Simulation summary

We ran r²SCAN on ZnBe3Te4 (P-43m) and found that its atomic volume is 24.1 Å³/atom.
When tetragonal Sc-Ti-Al compound ScTi2Al5 (P4/mmm, #123) is calculated with linear response in PBEsol, the λ is 0.34.
We ran r²SCAN on tetragonal ruthenium tantalum oxide (RuTaO4) (I4_1md, #109) and found that its formation energy from the elements is -2.22 eV per atom.
When rhombohedral bismuth magnesium manganese oxide (Bi2MgMnO6) (R3, #146) is calculated with r2SCAN+U, the formation energy from the elements is -1.87 eV per atom.